Calculated properties

DFT (LDA) run on Mg2C3 (C2/m), Cd substituting for Mg, 1 in 24 (remark: doubtful: it includes the strain energy of another functional's geometry) finished: ΔE_sub = 2.26 eV
HSE06+D3(BJ) run on Bi4As2Se3 (No. 164) finished: computed largest energy gap near the Fermi level = 0.660 eV, computed energy gap between occupied and unoccupied states = 0.660 eV
PET-OMat-S+D3(BJ) (machine-learned potential) run on CsLi2BiBr6 (R-3) finished: volume per atom = 35.8 Å^3/atom
DFT-PBEsol run on VNbTaN3 (No. 156) finished: stiffness matrix element C33 = 851.2 GPa, stiffness matrix element C44 = 241.7 GPa, Poisson's ratio (Hill) = 0.217
PBEsol+DMFT run on SnNiErLi (No. 216) finished: largest local d moment surviving at long times in the paramagnet = 0.010 μ_B, largest instantaneous d-shell magnetic moment = 0.986 μ_B
SevenNet-0 (machine-learned potential) run on SnZrO4 (001) (No. 15), 5.7 Å thick finished: specific surface energy = 1.33 J/m²
DFT-r2SCAN run on Au6Pd2Ta (No. 12) finished: computed bandgap energy = 0.00 eV
DFT-HSE06 run on Co4WTi5 (110) (No. 123), 4.3 Å thick (remark: doubtful: it includes the strain energy of another functional's geometry) finished: specific surface energy = 2.13 J/m²
PET-OMAD-S (machine-learned potential) run on Zn8STe7 (No. 160), V_Te^0 (site 5 of 7), 48-atom cell, μi = μi(pure element) (remark: doubtful: the cells may differ in a second way, such as a distortion that only some of them made, so their differences needn't come from the stated change) finished: formation energy E_f = 3.00 eV
DFT-HSE06 run on RuGeSi (001) (No. 129), 16.1 Å thick finished: E_vac − EF = 4.79 eV
r2SCAN+SOC run on PtRu2W (No. 63) finished: computed bandgap energy = 0.00 eV
DD-RSH-CAM run on PbGeP2O8 (No. 15), Si_Ge, substituted fraction x = 1/4 finished: computed largest energy gap near the Fermi level = 7.809 eV, computed energy gap between occupied and unoccupied states = 7.809 eV